Simulation summary

According to r²SCAN, BaMg$_2$O$_3$ [Immm, No. 71] (temperature: 600 K) has a cubic anharmonicity of the forces at classical thermal amplitudes as a percentage of the harmonic term of 21, a four-phonon scattering as a percentage of all scattering of heat-carrying phonons of 14 and a Wigner coherence term as a percentage of total κ$_L$ of 12.